compound  space group  method  result
C11H10Br2O3  P21, no. 4  r2SCAN+rVV10  electron effective mass along b 2.1 m₀; electron effective mass me* along the a direction 3.1 m₀
CaHg4F10  I4/m, no. 87  DFT-r2SCAN  in-plane electron effective mass m*ab 0.41 m₀; c-axis electron effective mass 0.40 m₀
NaLi3Pb2O6  C2/m  DFT-r2SCAN  electron eff. mass (7° off the (100) normal) 0.37 m₀; electron effective mass along b 0.38 m₀; me* at 7° from c 0.43 m₀
Mg(ClO3)2·6H2O  P21/c, no. 14  r2SCAN+rVV10  me* at 6° from c 2.9 m₀; electron effective mass along b 3.7 m₀; electron eff. mass (6° off the (100) normal) 12 m₀
C14H9MnO7  P-1, no. 2  r2SCAN+rVV10  effective electron mass along a direction 2° from [010] 9.5 m₀
K3Sr2TcO6  C2/m, no. 12  DFT-r2SCAN  electron eff. mass (17° off the (100) normal) 30 m₀; electron effective mass along b 48 m₀
C10H13Cl2NO4  P-1, no. 2  r2SCAN+rVV10  effective electron mass along a direction 14° from [010] 7.0 m₀; electron eff. mass (18° off the (100) normal) 22 m₀; me* at 12° from c 49 m₀
MoSi2O6  C2/c, no. 15  r2SCAN+U  me* at 5° from c 5.5 m₀; electron effective mass along b 9.8 m₀; electron eff. mass (5° off the (100) normal) 45 m₀
Ra3NpO6  C2/m, no. 12  DFT-r2SCAN  electron effective mass along b 23 m₀
K4IBr3  Cmmm  r2SCAN+rVV10  electron effective mass me* along the a direction 0.38 m₀; electron effective mass along b 0.38 m₀; c-axis electron effective mass 0.39 m₀
AgBr2Cl  Cm, no. 8  r2SCAN+rVV10  electron effective mass me* at 16° to [101] 0.14 m₀; electron effective mass along b 1.6 m₀; electron effective mass me* at 18° to [10−1] 5.1 m₀
Rb4VSe4  P42/nmc, no. 137  r2SCAN+rVV10  in-plane electron effective mass m*ab 5.8 m₀; c-axis electron effective mass 25 m₀
C8H5NO2  P-1, no. 2  r2SCAN+rVV10  me* at 6° from c 1.5 m₀; effective electron mass at 7° to the a direction 4.1 m₀; electron effective mass at 6° from the normal to the ac plane 24 m₀
Nd4GaSbS9  Aea2  DFT-r2SCAN  electron effective mass along b 1.2 m₀; c-axis electron effective mass 2.5 m₀; electron effective mass me* along the a direction 2.9 m₀
CaBi2(O2)(PO4)2  Fdd2  DFT-r2SCAN  electron effective mass me* along the a direction 0.76 m₀; electron effective mass along b 0.87 m₀; c-axis electron effective mass 2.2 m₀
Cs3NdAc2Se6  C2/m, no. 12  r2SCAN+rVV10  electron effective mass along b 0.48 m₀; effective electron mass at 7° to the a direction 0.50 m₀; electron effective mass at 7° from c* 0.60 m₀
NaLi2Np3S6  C2/m, no. 12  DFT-r2SCAN  electron effective mass along b 0.22 m₀; electron effective mass me* at 21° to [101] 0.29 m₀; electron effective mass me* at 20° to [10−1] 0.63 m₀
Fr2Na3Cl5  Immm  r2SCAN+rVV10  electron effective mass me* along the a direction 0.47 m₀; electron effective mass along b 0.48 m₀; c-axis electron effective mass 0.59 m₀
C10H10F3NO7  P-1, no. 2  r2SCAN+rVV10  effective electron mass at 2° to the a direction 6.7 m₀
KInBr4  Pnna  r2SCAN+rVV10  electron effective mass me* along the a direction 0.45 m₀; electron effective mass along b 0.47 m₀; c-axis electron effective mass 0.48 m₀
SrTb2Se4  Pnma  r2SCAN+rVV10  electron effective mass along b 0.28 m₀; c-axis electron effective mass 0.66 m₀; electron effective mass me* along the a direction 1.1 m₀
RbAsBr4  Cmcm, no. 63  r2SCAN+rVV10  electron effective mass me* along the a direction 0.054 m₀; c-axis electron effective mass 2.0 m₀; electron effective mass along b 18 m₀
Rb2Tb2NpS6  C2/m, no. 12  r2SCAN+rVV10  electron effective mass me* along the a direction 3.2 m₀; electron effective mass along b 4.6 m₀
Fr3H2Cl  P-3m1  r2SCAN+rVV10  in-plane electron effective mass m*ab 0.43 m₀; c-axis electron effective mass 0.51 m₀
Na3AsO3S  R3c, no. 161  DFT-r2SCAN  in-plane electron effective mass m*ab 0.48 m₀; c-axis electron effective mass 0.38 m₀
Bi3B6O14  P1, no. 1  DFT-r2SCAN  electron effective mass at 11° from the normal to the ac plane 1.0 m₀; electron eff. mass (6° off the (100) normal) 4.4 m₀; me* at 7° from c 23 m₀
alpha-LiGaSiO4  -  DFT-r2SCAN  in-plane electron effective mass m*ab 0.50 m₀; c-axis electron effective mass 0.49 m₀
C20H24Cd2Cl4N2O4  P-1  r2SCAN+rVV10  electron effective mass at 6° from the normal to the ac plane 5.8 m₀; me* at 15° from c 11 m₀; electron eff. mass (17° off the (100) normal) 28 m₀
Ti13O22  P-1, no. 2  r2SCAN+U  electron effective mass me* at 18° to [111] 28 m₀; electron effective mass at 18° from the normal to the ac plane 34 m₀; electron effective mass me* at 13° to [10−1] 47 m₀
Li3CoH6  C2/m, no. 12  DFT-r2SCAN  electron eff. mass (6° off the (100) normal) 0.87 m₀; electron effective mass along b 1.1 m₀; me* at 6° from c 1.4 m₀
LaFeIrO6  P312  r2SCAN+U  in-plane electron effective mass m*ab 0.73 m₀
CrP5O15  Pc, no. 7  r2SCAN+U+rVV10  electron eff. mass (7° off the (100) normal) 13 m₀